| Formula | System | Method | Si-S distance at the transition state (a bond that the reaction forms) [Å] | O-H distance at the transition state (a bond that the reaction forms) [Å] | Scissile S–H bond length in the transition structure [Å] | Scissile Si–O bond length in the transition structure [Å] | TS imaginary frequency (lower bound) [cm⁻¹] |
|---|---|---|---|---|---|---|---|
| hydroxylated (101) face of α-cristobalite (SiO2) bearing 4.9 Q³ silanols per nm² | etch step (*O)2SiF2 + H2S(g) → (*O)SiF2(SH) + *OH (H2S breaking the Si-O back bond; once the site has reacted with 1 HF), simulation cell of 1.63 nm² | r2SCAN+rVV10 | 2.28 | 1.32 | 1.56 | 1.83 | 973 |